Calculated properties

N adsorbed on clean Rh(111), coverage 12.1 nm⁻², reaction 1/2 N2(g) → N(surface), simulation cell with a 0.75 nm² cross-section parallel to the surface
functional: RPBE//r²SCAN+rVV10
remark: r2SCAN+rVV10 missed its lab check; a rebuilt layer, which a real surface needn't reach; r2SCAN+rVV10's magnetism here may be an artefact
mean differential reaction energy over the range from zero to this coverage: 0.79 eV
average reaction energy from 8.0 per nm² to this coverage: 1.48 eV

HF-dosed β-Si3N4(10-10) with 4.5 nm⁻² NH2 and 4.5 nm⁻² NH, at HF coverage 3.0 nm⁻², reaction HF(g) → HF(surface, split or whole), simulation cell with a 1.32 nm² cross-section parallel to the surface
functional: rev-vdW-DF2//r²SCAN+rVV10
remark: not checked against measurements
mean differential reaction energy over the range from zero to this coverage: -1.46 eV
average reaction energy from 1.5 per nm² to this coverage: -1.41 eV